Nb₉Fe₂Ru [C2/m] (+2% biaxial strain in the (001) plane, other dimensions held) was studied in LDA (VWN), where its DOS near EF (about ±0.4 eV) equals 0.886 states/eV per atom.
Within r²SCAN+SOC, TiTaGe [I4/mmm] is found to have a DOS near EF (about ±0.2 eV) of 0.506 states/eV per atom.